Simulation summary

At the DFT-r2SCAN level, TiHfAs (I4/mmm) shows an imaginary dielectric function ε_2 (interband only) at 0.5 eV of 46, an imaginary dielectric function ε_2 (interband only) at 0.75 eV of 30, an imaginary dielectric function ε_2 (interband only) at 1 eV of 28, an imaginary dielectric function ε_2 (interband only) at 1.25 eV of 29, an imaginary dielectric function ε_2 (interband only) at 1.5 eV of 26 and an imaginary dielectric function ε_2 (interband only) at 2 eV of 18. At the DFT-r2SCAN level, NbTaZr (I4mm) shows an imaginary dielectric function ε_2 (interband only) at 0.5 eV of 142, an imaginary dielectric function ε_2 (interband only) at 0.75 eV of 73, an imaginary dielectric function ε_2 (interband only) at 1 eV of 42, an imaginary dielectric function ε_2 (interband only) at 1.25 eV of 24, an imaginary dielectric function ε_2 (interband only) at 1.5 eV of 29 and an imaginary dielectric function ε_2 (interband only) at 2 eV of 17. At the DFT-r2SCAN level, CuY6S5 (C2/m) shows an imaginary dielectric function ε_2 (interband only) at 0.5 eV of 34, an imaginary dielectric function ε_2 (interband only) at 0.75 eV of 35, an imaginary dielectric function ε_2 (interband only) at 1 eV of 33, an imaginary dielectric function ε_2 (interband only) at 1.25 eV of 29, an imaginary dielectric function ε_2 (interband only) at 1.5 eV of 19 and an imaginary dielectric function ε_2 (interband only) at 2 eV of 9.0. According to DFT-r2SCAN, Zn2AuAgSr (Imm2) has an imaginary dielectric function ε_2 (interband only) at 3 eV of 4.1 and an imaginary dielectric function ε_2 (interband only) at 5 eV of 4.3. According to DFT-r2SCAN, Sc3CS2 (C2/m) has an imaginary dielectric function ε_2 (interband only) at 3 eV of 7.2 and an imaginary dielectric function ε_2 (interband only) at 5 eV of 7.6. At the r2SCAN+rVV10 level, La3Te5 (P63/mcm) shows an imaginary dielectric function ε_2 (interband only) at 3 eV of 14 and an imaginary dielectric function ε_2 (interband only) at 5 eV of 10. According to r2SCAN+rVV10, Bi2La3Sb (Immm) has an imaginary dielectric function ε_2 (interband only) at 0.5 eV of 5.5, an imaginary dielectric function ε_2 (interband only) at 0.75 eV of 12, an imaginary dielectric function ε_2 (interband only) at 1 eV of 12, an imaginary dielectric function ε_2 (interband only) at 1.25 eV of 13, an imaginary dielectric function ε_2 (interband only) at 1.5 eV of 12 and an imaginary dielectric function ε_2 (interband only) at 2 eV of 9.6. According to DFT-r2SCAN, SrLa2Rh9 (R-3m) has an imaginary dielectric function ε_2 (interband only) at 3 eV of 15 and an imaginary dielectric function ε_2 (interband only) at 5 eV of 8.0. At the DFT-r2SCAN level, NiSrAs (I41md) shows an imaginary dielectric function ε_2 (interband only) at 0.5 eV of 16, an imaginary dielectric function ε_2 (interband only) at 0.75 eV of 13, an imaginary dielectric function ε_2 (interband only) at 1 eV of 11, an imaginary dielectric function ε_2 (interband only) at 1.25 eV of 16, an imaginary dielectric function ε_2 (interband only) at 1.5 eV of 17 and an imaginary dielectric function ε_2 (interband only) at 2 eV of 8.0. According to DFT-r2SCAN, AuCuGe (P4/nmm) has an imaginary dielectric function ε_2 (interband only) at 3 eV of 8.4 and an imaginary dielectric function ε_2 (interband only) at 5 eV of 5.2. According to DFT-r2SCAN, Ga2CoV (P4/mmm) has an imaginary dielectric function ε_2 (interband only) at 3 eV of 11 and an imaginary dielectric function ε_2 (interband only) at 5 eV of 11. According to DFT-r2SCAN, Ni21U2B6 (Fm-3m) has an imaginary dielectric function ε_2 (interband only) at 0.5 eV of 57, an imaginary dielectric function ε_2 (interband only) at 0.75 eV of 65, an imaginary dielectric function ε_2 (interband only) at 1 eV of 58, an imaginary dielectric function ε_2 (interband only) at 1.25 eV of 42, an imaginary dielectric function ε_2 (interband only) at 1.5 eV of 30 and an imaginary dielectric function ε_2 (interband only) at 2 eV of 23.